Computed values

| Compound | Space group | Case | Method | Remark | Result |
|---|---|---|---|---|---|
| monoclinic hafnia | - | Sc$_\text{Hf}$–Cu$_\text{i}$, spin-polarized, total moment 0 μB at charge state 0 and 1 μB at charge state -1, not the lowest-energy structure but a metastable one at charge state 0 | HISS + one-dimensional multiphonon theory with HSE06 coupling | one charge is never the lowest (negative U); from an extrapolated curve; such values missed their lab check badly, and real capture can be far faster | direct multiphonon capture cross-section at 300 K (electron capture at charge 0) 6.6e-15 cm² |
| cassiterite (O2Sn) | - | Re on the Sn site, charge-state-specific ground-state geometry | DFT (r2SCAN) | the supercell may bias an open shell's anisotropy; not checked against measurements | slope of the formation energy with tensile biaxial strain in the (001) plane (charge +2, Fermi level at the valence band top) 109 meV/%; slope of the formation energy with tensile strain under uniaxial stress along [100] (charge +2, Fermi level at the valence band top) 22 meV/% |
| amorphous Ga-Zn-O with Ga:Zn = 2:1 | - | O atom (neighbours Zn at 1.92 Å (which has 4 O), Zn at 2.00 Å (4 O), Ga at 2.04 Å (5 O), Ga at 2.05 Å (5 O); 3.74 Å from the defect) at interstitial H (charge -1; as H on metal; nearest metals Ga at 1.5 Å, Ga at 2.6 Å, Ga at 2.8 Å, Ga at 3.1 Å and Zn at 3.1 Å) | r2SCAN ΔSCF | not checked against measurements; a learned potential made the glass; usually not the lowest form at this charge; includes a lasting rearrangement of the glass; without the cell's charged background, about 0.2 eV higher per unit of positive charge | core-level O 1s binding-energy shift (relative to its element's mean in the defect-free film) -0.25 eV |
| HfO$_{2}$/SiO$_{2}$/Si$_{0.75}$Ge$_{0.25}$(001) (channel strained to Si) | - | Si atom (bonded to 1 O at 1.69 Å, 1 S at 2.04 Å, 1 Si at 2.31 Å and 1 Ge at 2.32 Å; bonded to the added S; 0.7 Å into the Si0.75Ge0.25 from the Si0.75Ge0.25/SiO2 interface at the channel's upper face) at a Si dangling bond (backed by one Ge, one O and one Si) with added S (charge -1; 0.2 Å into the Si0.75Ge0.25 from the Si0.75Ge0.25/SiO2 interface at the channel's upper face) in a stack | PBEsol ΔSCF on HSE06 geometries | atoms' shifts narrowly missed their lab check; one small model of the interface; the alloy is an ordered stand-in; the frozen core made Si's shifts 12% too large in test molecules | core-level Si 2p binding-energy shift (relative to the mean line inside the Si0.75Ge0.25 without the defect) 0.29 eV; initial-state part of the Si 2p shift (relative to the mean line inside the Si0.75Ge0.25 without the defect) -0.14 eV; final-state (screening) part of the Si 2p shift (relative to the mean line inside the Si0.75Ge0.25 without the defect) 0.43 eV |
| amorphous oxide with a metal composition of In:Ga:Zn = 2:3:1 | - | O atom (bonded to 1 In and 2 Ga; 2.59 Å from the defect) at interstitial H (charge -1; as H on metal; nearest metals In at 1.7 Å, In at 3.0 Å, Ga at 3.1 Å, Ga at 3.3 Å and Ga at 3.6 Å) | HSE06 on r2SCAN geometries | such values missed their lab check; a learned potential made the glass; usually not the lowest form at this charge | quadrupole coupling C_Q of ¹⁷O 5.98 MHz |
| bare germanium (001) wafer surface, 2×1 reconstructed | - | reaction H2S(g) → SH* + H* (dissociative adsorption) at the two atoms of one dimer (bare Ge and bare Ge), A = 2.56 nm² per surface cell | HSE06-D3(BJ)//r2SCAN+rVV10 | r2SCAN+rVV10 missed its lab check on barriers | activation barrier (from the adsorbed state) 0.42 eV; transition-state energy (relative to the separated reactants) -0.41 eV; reverse barrier 1.32 eV |
| a shorted capacitor of polar (Pca21) ZrO2 (111) between Ru(0001) electrodes | - | 6 cation planes thick, hcp Ru strained to fit the film, abrupt single-domain model, polarization counted from cubic fluorite, with 1 O added for each outermost cation at its top interface, polarized away from the top interface | LDA on r2SCAN+rVV10 geometries | the same calculation in HSE06 missed its lab check | electron barrier (interface that the polarization points away from) 2.07 eV; electron barrier (interface that the polarization points toward) 1.62 eV; hole barrier (interface that the polarization points away from) 1.71 eV; hole barrier (interface that the polarization points toward) 2.16 eV |
| zincblende indium(III) arsenide | - | Al$_\text{i}$, charge state +3, free-carrier scattering neglected, defect concentration 1 × 10²⁰ cm⁻³ | PBEsol (partly with r2SCAN force constants) + T-matrix and Boltzmann transport | the same calculation in r2SCAN missed its lab check on dopants that give free carriers; the defect's scattering is probably a little low; the host's gap nearly or wholly closes in this functional | reduction of the lattice thermal conductivity at 300 K 44 %; added thermal resistivity at 300 K 38 m K/kW |
| SiH$_{2}$I$_{2}$/Cu(100), clean surface | - | molecular adsorption, coverage 0.99 nm⁻² | rev-vdW-DF2 | the same calculation in r2SCAN+rVV10 missed its lab check; at best metastable, as a reacted form is lower in r2SCAN+rVV10 | adsorption energy (negative if bound) -1.08 eV |
| the reaction Ir(hfac)(CO)2(g) + HCOOH(g) → Ir(s) + 2 CF3CHO(g) + 4 CO(g) + 1/2 H2(g) | - | hfac: hexafluoroacetylacetonate | ωB97M-V with measured sublimation enthalpies | this method missed its lab check | reaction enthalpy at 298 K 2.76 eV |
| the reaction ZrCpCl* → Zr(Cp)* + Cl* on Al-terminated D023-ZrAl3(110) | - | - | rev-vdW-DF2 | - | Zr-Cl distance in the transition state (breaking bond) 3.46 Å; magnitude of the transition state's imaginary frequency (rigid slab) 72 cm-1; net Bader charge on the adsorbate in the transition state -0.15 e; zero-point correction to the forward barrier -0.02 eV |
| GaAlAs2 (P-4m2) with Cd on 12.5% of the Ga sites (1.4×10²¹ cm⁻³) | - | ordered alloy, periodic array of neutral dopants, at the undoped r2SCAN lattice, no spin-orbit coupling | LAK on r2SCAN geometries | not checked against measurements | Fermi level below the valence band edge 0.238 eV; Fermi level below the conduction band edge 2.042 eV |
| rhombohedral perovskite LAO | - | Si$_\text{O}$ | DFT (r2SCAN) | - | Bader charge of the Si atom (defect charge +6) 3.28 e; Bader charge of the Si atom (defect charge +4) 1.75 e; Bader charge of the Si atom (defect charge +3) 1.05 e; Bader charge of the Si atom (defect charge +2) 0.59 e; Bader charge of the Si atom (defect charge 0) -0.80 e; Bader charge of the Si atom (defect charge -1) -1.47 e |
| α-cristobalite SiO$_{2}$(101) surface with a coverage of 4.9 Cl/nm² | - | etch step (*O)3SiCl + Cl2(g) → (*O)2SiCl2 + *OCl (Cl2 breaking the Si-O back bond), simulation cell of 1.63 nm² | HSE06-D3(BJ)//r2SCAN+rVV10 with a ωB97M-V cluster correction | not checked against measurements | adsorption energy before reaction (negative if bound) -0.28 eV; reaction energy (from the separated reactants to the product) 2.23 eV |
| AlN(0001), with three F for every four top Al atoms | - | W atom (bonded to 6 F, and to F of the surface) of intact adsorbed WF6, coverage 1.00 per nm² | r2SCAN+rVV10 | the slab has an unscreened polarization field; a bond of the surface opens | shortest bond length W-F 1.80 Å; longest bond length W-F 2.08 Å; bond length W-F (to the surface) 2.07 Å; height above the adsorbate-free surface's top heavy atom 1.4 Å |
| wurtzite GaN | P63mc | Cd on Ga's site next to F on N's site, charge -1 | DFT (r2SCAN) | - | Bader charge of Ga (one atom 2.2 Å from the defect's centre) 1.49 e; Bader charge of Ga (one atom 2.4 Å from the defect's centre) 0.88 e; Bader charge of Ga (one atom 2.5 Å from the defect's centre) 1.67 e; Bader charge of N (one atom 2.6 Å from the defect's centre) -1.58 e; Bader charge of N (one atom 2.9 Å from the defect's centre) -1.61 e; Bader charge of N (mean over 2 atoms 3.0 Å from the defect's centre) -1.58 e |
| amorphous oxide with a metal composition of In:Ga:Zn = 1:4:1 | - | In atom (neighbours O at 2.08, 2.11, 2.17, 2.28, 2.31 and 2.44 Å; nearest metal Zn at 3.14 Å), defect-free, melt-quenched sample 7 | DFT (r2SCAN) | not checked against measurements; a learned potential made the glass | initial-state In 1s binding-energy shift (relative to its element's mean in the defect-free film) 0.07 eV |
| Pca2₁ Hf$_{0.5}$Zr$_{0.5}$O$_{2}$ with Mg on 6.25% and W on 6.25% of the cation sites | - | stress-free, one Hf$_{14}$Zr$_{14}$Mg$_{2}$W$_{2}$O$_{64}$ SQS, monodomain, 1 = long axis, 3 = polarization direction with fluorite as the nonpolar reference | DFT (LDA) | not checked against measurements | piezoelectric constant d33 -3.0 pm/V; piezoelectric constant d31 -2.5 pm/V; piezoelectric constant d32 -1.8 pm/V; piezoelectric constant d15 -2.6 pm/V; piezoelectric constant d24 8.7 pm/V; piezoelectric constant d33,f of a clamped film (along c) -4.41 pm/V |
| Rh(111) with no preadsorbed species | - | band of the antisymmetric Rh-C stretch of C bonded to O and three Rh (mixed with the skeletal bend at C bonded to O and three Rh; one mode per cell) at the reacting site after the step Ni(CO)4 → Ni(CO)3* + CO*, in-plane cell area of 1.0 nm² | rev-vdW-DF2 | the product may have lower forms | mean length of the stretching bonds 2.076 Å |
| metal-insulator-metal stack (amorphous Al$_{2}$O$_{3}$, TiN(001) electrodes, O excess of 5.2 atoms/nm²) | - | Ti atom (bonded to 5 N at 1.93 to 2.14 Å; 2.3 Å from the defect's centre; 0.3 Å into the electrode from the electrode's outer plane) at an O vacancy (2.1 Å into the amorphous Al2O3 from the electrode's outer plane) in a stack | r2SCAN ΔSCF | atoms' shifts narrowly missed their lab check; one small model of the interface; the stack has a lower, rebuilt form | core-level Ti 2p3/2 binding energy (from the Fermi level, calibrated to one measured line) 455.30 eV; core-level Ti 2p binding-energy shift (relative to the mean line inside the electrode without the defect) 0.27 eV |
| C on Ga's site with added H near the interface of SiO2 on the polar faces of GaN | - | 3.7 Å into the GaN from its (0001) gallium-face interface with SiO$_{2}$ (interface 1) | HISS | one site in one model; the passivant doesn't stay bonded at the defect; the same calculation in HSE06 missed its lab check | transition level above valence band of GaN (+2/0) 2.23 eV |
| gaseous SiF2ClI | - | name: chlorodifluoroiodosilane | binary-encounter-Bethe (BEB) theory on G0W0 levels//ωB97X-D3(BJ) | this method missed its lab check | peak total electron-impact ionization cross section 12.4 Å² |
| amorphous Ga-Zn oxide (Ga:Zn = 1:5) | - | Zn atom (neighbours O at 1.88, 1.99 and 2.01 Å; nearest metal Ga at 2.70 Å; 1.94 Å from the defect) at an O vacancy with one H 3.4 Å away (charge 0; as H on metal; the missing O was bonded to 1 Ga and 3 Zn; the metals nearest to the vacant site are Ga at 1.6 Å, Zn at 1.9 Å, Zn at 2.4 Å, Zn at 2.5 Å and Zn at 3.3 Å) | LAK on r2SCAN geometries | a learned potential made the glass; the structure isn't a minimum in HSE06; this form is never the stable one in HSE06 | net s spin on the atom (in its PAW sphere) 0.030 electrons; net p spin on the atom (in its PAW sphere) 0.048 electrons; net d spin on the atom (in its PAW sphere) 0.016 electrons |
| gaseous CF3CH2I | - | name: 1,1,1-trifluoro-2-iodoethane | binary-encounter-Bethe (BEB) theory on G0W0 levels//ωB97X-D3(BJ) | not checked against measurements | electron-impact ionization rate coefficient (Maxwellian electrons, kT = 2 eV) 3.1e-16 m³/s; electron-impact ionization rate coefficient (Maxwellian electrons, kT = 3 eV) 2.4e-15 m³/s; electron-impact ionization rate coefficient (Maxwellian electrons, kT = 5 eV) 1.5e-14 m³/s; electron-impact ionization rate coefficient (Maxwellian electrons, kT = 10 eV) 7.9e-14 m³/s |